Task: estimate the r2SCAN result for Pb3TiO5 in P21.
Answer: root-mean-square displacement of Pb along one axis at 0 K 0.037 angstrom, root-mean-square displacement of Ti along one axis at 0 K 0.041 angstrom and root-mean-square displacement of O along one axis at 0 K 0.066 angstrom

Q: What does r2SCAN give for 197Au Mössbauer spectroscopy of AuPbAsO4 in P2/c, #13?
A: The Au Mössbauer ΔEQ is -3.54 mm/s, the electric field gradient Vzz at Au is -29.4 ×10²¹ V/m² and the Au quadrupolar asymmetry parameter ηQ is 0.93.

Task: estimate the r2SCAN with HSE06 band edges result for a La_Sr center in rock salt SrO (remark: further charges may be stable).
Answer: transition level ε(+1/0) measured from the VBM 4.77 eV

Task: estimate the r2SCAN with spin–orbit coupling result for Pd6MnMg in P4/mmm, #123.
Answer: magnetocrystalline anisotropy constant -0.15 MJ/m³ and magnetic anisotropy ΔE -0.11 meV per magnetic atom

Q: What does r2SCAN give for GaCuPtBa in R3m, #160?
A: The electric field gradient Vzz at Pt is 30.4 ×10²¹ V/m² and the Pt quadrupolar asymmetry parameter ηQ is 0.00.

Task: estimate the HSE06 result for a random alloy of CdSn0.75Si0.25As2 in I-42d.
Answer: computed energy band gap 0.50 eV

Task: estimate the r2SCAN result for the 197Au Mössbauer spectrum of PtCu4Au in Pmmm.
Answer: Au Mössbauer ΔEQ -0.99 mm/s, electric field gradient Vzz at Au -8.21 ×10²¹ V/m² and Au quadrupolar asymmetry parameter ηQ 0.93

Task: estimate the r2SCAN result for Cs2Al2O9P2 in P-1, #2 (at T = 300 K).
Answer: lattice contribution to the thermal conductivity 1.5 W m-1 K-1, κL (isotopically pure) 1.5 W m-1 K-1, lattice contribution to the thermal conductivity with 100 nm grains 1.4 W m-1 K-1, phonon thermal diffusivity Dph 0.92 mm²/s and heat-capacity-weighted mean anharmonic linewidth relative to frequency (%) 3.4

Q: What does PBE0 give for the Zr_Ga–V_O complex in β-Ga2O3 in C2/m, #12?
A: The Eb (> 0 is attractive) for Zr_Ga^{+1} + V_O^{0} ⇌ (Zr_Ga-V_O)^{+1} is -0.51 eV.

Q: What does r2SCAN give for the 193Ir Mössbauer spectrum of Mg4IrZn2 in R-3m?
A: The Ir Mössbauer ΔEQ is 0.14 mm/s.

Q: What does r2SCAN with HSE06 band edges give for a Nb_Ti center in ordered inverse spinel TiMg2O4 (at the chemical potential limit most favorable to the defect)?
A: The formation energy (EF = Eg/2) is -1.08 eV.

Task: estimate the r2SCAN result for TiSi2 on an AlGaN2(000-1) substrate.
Answer: energy per unit interface area 0.82 J/m2